Computed values

[DFT-PBEsol] Al2SiO5 (Cmcm): energy relative to the P-1 structure = 79.07 meV/atom
[DFT (LDA)] eta2-AlCu (C2/m, no. 12) (remark: doubtful: it includes the strain energy of another functional's geometry): energy relative to the P-1 structure = 0.60 meV/atom